ωB97X-D3(BJ) gives the gas-phase conversion of Nb(OH)3Cl2 to Nb(OH)4Cl via protonolysis by H2O with release of HCl a length of the new niobium–oxygen bond in the first reaction product of 1.89 Å, a Mayer bond order of the new Nb-O bond in the first product of 1.08, a first product's Hirshfeld charge on niobium of 0.98 e, a length of the new hydrogen–chlorine bond in the second reaction product of 1.28 Å and a second-product Mayer bond order for the newly created H–Cl bond of 0.99.